Calculations on NaPd4Si4 (I422, #97) with the RPA on formation and cohesion (on PBEsol's orbitals) yield an E_coh (RPA) of 4.11 eV/atom and an E_f (RPA) of -0.49 eV/atom.